Within RPBE, the (11-20) surface of Fe5Ge in P-3m1 (slab: large) is found to have an adsorption energy of O by RPBE of -0.679 eV.
Within DFT (r2SCAN), a (10-10) slab of ScMoSi in P-62m is found to have a work function of 3.6 eV.
A (10-14) slab of ScIn(BO3)2 in R-3 was studied in DFT (r2SCAN), where its surface energy equals 0.9 J/m².
Within DFT (r2SCAN), Sr2Pd in Pnma is found to have a bulk modulus of 30 GPa.